Calculated properties

PET-OMat-S (machine-learned potential) run on tetragonal Ni3Au4 (No. 139) finished: G_H = 29.32 GPa, aggregate Young's modulus Y (VRH) = 82.70 GPa, c11 = 173.4 GPa, c12 = 139.3 GPa, c13 = 148.9 GPa, c33 = 162.5 GPa
r2SCAN run on tetragonal TiCoNi2Ge2 (No. 99), with the lattice vectors of TiPdNi2Ge2 finished: c13 = 105.7 GPa, c33 = 229.0 GPa, c44 = 42.90 GPa, maximum site-projected spin moment = 1.993 μB, VRH Poisson's ratio = 0.320, polycrystalline longitudinal sound velocity = 5.220 km s⁻¹